Simulation summary

Formula  Space group  System  Functional  N(E) within ~0.2 eV of EF [states/eV per atom]
Bi3Sb2Te2(100) surface  C2/m, No. 12  14.4 Å slab  PBEsol  0.345